DFT results

Crystal; Symmetry; System; Theory; Remark; Mean atomic volume [Å³/atom]
Al₂Ca₂InS₈V; P4̄2m, no. 111; -; r2SCAN meta-GGA; -; 23.1
europium hydride chloride (EuHCl); P4/nmm, no. 129; -0.5% uniaxial deformation along [110]; PET-OMat-S (machine-learned potential); -; 18.8
Co₃MoNb₂; R3̄m, no. 166; -; HISS; -; 13.3
BiSSc; P4/nmm, no. 129; -; optPBE-vdW; -; 24.2
AlBa₃O₆Sc; Cmcm, no. 63; -; SevenNet-l3i5 (machine-learned potential); -; 16.2
Co₂Ge₃Pt₅Si; P3m1, no. 156; -; MACE-MPA-0 (machine-learned potential); -; 15.3
CaIrP; Pmc21; -; HSE03; -; 19.4
Fe₁₁Ir₄Mn; Pm3̄m, no. 221; -1.6% (001) biaxial strain; OFR2; -; 12.2
Ti2CSi; P63/mmc; -; DFT (PBEsol); -; 12.6
GaMnNbRu; F4̄3m, no. 216; -3% (001) biaxial strain; DFT (PBEsol); -; 13.4
Al₂As₄Ca₂Sr; C2/m, no. 12; -; PET-MAD-S 1.6 (machine-learned potential); -; 24.9
Ca₂Ge₂Ni; C2/m, no. 12; -; DFT (PBEsol); -; 20.2
GeMn₄Si₃Sr₂; Amm2, no. 38; at 2 GPa; r2SCAN meta-GGA; doubtful: the run may have ended in a false, metastable or unconverged electronic or spin state; 17.9
CuF₆Rb; R3̄m, no. 166; -; optB88-vdW; -; 15.0
CrMn₃Ni₂; Amm2, no. 38; -; WC; -; 10.5
C₆Cl₂N₄S₂; P2₁/c, no. 14; at 6 GPa; HSE06+D3; -; 12.7